DFT-r2SCAN predicts that MoSi2 [I4/mmm] (C11b structure, under a constant hydrostatic pressure of 4 GPa, in tension along [001], other stresses relaxed, stress and strain counted from the hydrostatic state) has a minimum eigenvalue of the acoustic tensor at 10% tensile strain of 100.0 GPa.
r²SCAN with semicore states predicts that an In atom (bonded to 5 O at 2.07 to 2.36 Å) in amorphous InGaZnO4 (cooled at 270 K/ps) (defect-free, quenched sample 1) (remark: such values missed their lab check, which had only other elements; a learned potential made the glass; the sign means little, as η is near 1) has a ¹¹⁵In NMR quadrupolar coupling parameter C_Q of -135 MHz.
DFT-PBEsol predicts that the band of the Si-H stretch of SiH bonded to two Ge (one mode per cell) at the reacting site after the step H* + H* → H2(g) (with both atoms from the first of two neighbouring top atoms that aren't dimerised (SiH-H and SiH-H); each site atom also has an outer H) on H-covered Ge(001)-2×1, with its top layer of Si (cell area 2.6 nm²) (remark: the product may have lower forms) has a d_avg of the bonds involved in the stretching mode of 1.507 Å.
ωB97M-V//ωB97X-D3(BJ) gives the gas-phase dissociative electron attachment e⁻ + Ir(OAc) → Ir + OAc⁻ (remark: not checked against measurements; a ground state's spin is unsure) a thermochemical reaction threshold ΔE(0 K) of 0.04 eV.